Calculated properties

crystal & symmetry & theory & result \\
\hline
La2Pt2SiGe3 & Amm2 & rev-vdW-DF2 & density of states N(E) averaged over approximately EF ± 0.4 eV 0.403 states/eV per atom \\
Sc3Ir2Co & P-3m1 & PBEsol & density of states N(E) averaged over approximately EF ± 0.4 eV 0.371 states/eV per atom; degree of spin polarisation around EF 13.23 %; highest spin magnetic moment among all atomic sites 0.412 μB \\